Calculated properties

r2SCAN on HSE06 geometries run on rutile stannic oxide, complex formed by indium substituting for tin and indium substituting for tin, charge -1, spin 1/2, about Cs symmetry, nucleus: Sn with 6 O at 2.01 to 2.12 Å, 2.12 Å from the atom with the most spin (remark: the isotropic part lacks core polarization) finished: isotropic ¹¹⁹Sn hyperfine coupling constant A_iso = 157 MHz, anisotropic part (A∥ − a)/2 of the ¹¹⁹Sn hyperfine interaction = 5.81 MHz